## monoclinic NiCoTe4 in P2/m, No. 10
r2SCAN+rVV10 results
mean Bader basin volume V_Bader of Ni: 12.6 Å3
mean Bader basin volume V_Bader of Co: 12.1 Å3
mean Bader basin volume V_Bader of Te: 27.8 Å3

## trigonal BaIn2Ge2 in P-3m1, No. 164
r²SCAN results
mean Bader basin volume V_Bader of Ba: 28.5 Å3
mean Bader basin volume V_Bader of In: 25.9 Å3
mean Bader basin volume V_Bader of Ge: 31.1 Å3

## monoclinic Rb3Ce2BiSe6 in C2/m, No. 12
r2SCAN+rVV10 results
mean Bader basin volume V_Bader of Rb: 28.8 Å3
mean Bader basin volume V_Bader of Ce: 21.6 Å3
mean Bader basin volume V_Bader of Bi: 24.4 Å3
mean Bader basin volume V_Bader of Se: 39.3 Å3

## orthorhombic CaAgIn in Imm2, No. 44
r²SCAN results
mean Bader basin volume V_Bader of Ca: 15.4 Å3
mean Bader basin volume V_Bader of Ag: 28.7 Å3
mean Bader basin volume V_Bader of In: 30.7 Å3

## Li2FeTeO6 in P1
r2SCAN+U results
mean Bader basin volume V_Bader of Li: 2.9 Å3
mean Bader basin volume V_Bader of Fe: 7.1 Å3
mean Bader basin volume V_Bader of Te: 8.5 Å3
mean Bader basin volume V_Bader of O: 12.7 Å3

## CaPdO3 in P21/m
r²SCAN results
mean Bader basin volume V_Bader of Ca: 10.9 Å3
mean Bader basin volume V_Bader of Pd: 11.1 Å3
mean Bader basin volume V_Bader of O: 11.5 Å3

## Ba2GaBiAs in P21/m
r2SCAN+rVV10 results
mean Bader basin volume V_Bader of Ba: 31.0 Å3
mean Bader basin volume V_Bader of Ga: 25.5 Å3
mean Bader basin volume V_Bader of Bi: 51.7 Å3
mean Bader basin volume V_Bader of As: 38.9 Å3

## rhombohedral RaB2H6 in R3m, No. 160
r2SCAN+rVV10 results
mean Bader basin volume V_Bader of Ra: 30.9 Å3
mean Bader basin volume V_Bader of B: 5.2 Å3
mean Bader basin volume V_Bader of H: 10.4 Å3

## La2MgPt2Zn3 in Cm
r²SCAN results
mean Bader basin volume V_Bader of La: 22.9 Å3
mean Bader basin volume V_Bader of Mg: 7.9 Å3
mean Bader basin volume V_Bader of Pt: 28.1 Å3
mean Bader basin volume V_Bader of Zn: 19.1 Å3

## triclinic CaNiP2O7 in P-1, No. 2
r2SCAN+U results
mean Bader basin volume V_Bader of Ca: 12.1 Å3
mean Bader basin volume V_Bader of Ni: 9.1 Å3
mean Bader basin volume V_Bader of P: 2.8 Å3
mean Bader basin volume V_Bader of O: 13.9 Å3

## 1T-TiSeS in P3m1
r2SCAN+rVV10 results
mean Bader basin volume V_Bader of Ti: 9.1 Å3
mean Bader basin volume V_Bader of Se: 27.6 Å3
mean Bader basin volume V_Bader of S: 25.4 Å3

## Y6P5 in C2/m
r²SCAN results
mean Bader basin volume V_Bader of Y: 17.8 Å3
mean Bader basin volume V_Bader of P: 31.4 Å3

## tetragonal Pd9Si2Sb in P4/mmm, No. 123
r²SCAN results
mean Bader basin volume V_Bader of Pd: 15.2 Å3
mean Bader basin volume V_Bader of Si: 12.6 Å3
mean Bader basin volume V_Bader of Sb: 16.8 Å3

## triclinic Ra3Si2B6O16 in P-1, No. 2
r²SCAN results
mean Bader basin volume V_Bader of Ra: 26.6 Å3
mean Bader basin volume V_Bader of Si: 2.8 Å3
mean Bader basin volume V_Bader of B: 1.3 Å3
mean Bader basin volume V_Bader of O: 14.5 Å3

## ZrNiPt2 in I4/mmm
r²SCAN results
mean Bader basin volume V_Bader of Zr: 11.7 Å3
mean Bader basin volume V_Bader of Ni: 12.2 Å3
mean Bader basin volume V_Bader of Pt: 18.7 Å3

## AuTe2S in P-1
r2SCAN+rVV10 results
mean Bader basin volume V_Bader of Au: 23.2 Å3
mean Bader basin volume V_Bader of Te: 27.9 Å3
mean Bader basin volume V_Bader of S: 27.8 Å3